monoclinic P21/c Hf$_{0.75}$Zr$_{0.25}$O$_{2}$ with 6.25% cation-site Mg doping and 3.12% of O sites vacant for charge compensation, zero stress, one Hf$_{23}$Zr$_{7}$Mg$_{2}$O$_{62}$ special quasirandom structure (SQS); r2SCAN+rVV10; effective coordination number of Mg 5.7; mean bond length of Mg 2.105 Å; effective coordination number of Hf 6.6; mean bond length of Hf 2.120 Å; effective coordination number of Zr 6.5; mean bond length of Zr 2.131 Å
HfO$_{2}$ (polar orthorhombic, No. 29) doped with Mg and W on 6.25% and 6.25% of the cation sites respectively, zero stress, one Hf$_{28}$Mg$_{2}$W$_{2}$O$_{64}$ special quasirandom structure (SQS); r2SCAN+rVV10; effective coordination number of Mg 6.1; mean bond length of Mg 2.136 Å; effective coordination number of Hf 6.7; mean bond length of Hf 2.125 Å; effective coordination number of W 6.4; mean bond length of W 1.970 Å
antipolar orthorhombic (Pbca) ZrO$_{2}$ doped with 6.25 cat.% Mg, charge-compensated by oxygen vacancies on 3.12% of the O sites, lattice-matched to the polar phase's (111) plane under -2% biaxial strain, own minimum-energy orientation, cation disorder from a single Zr$_{30}$Mg$_{2}$O$_{62}$ SQS; r2SCAN+rVV10; effective coordination number of Mg 5.7; mean bond length of Mg 2.111 Å; effective coordination number of Zr 6.7; mean bond length of Zr 2.135 Å; effective coordination number of O 3.4; mean bond length of O 2.133 Å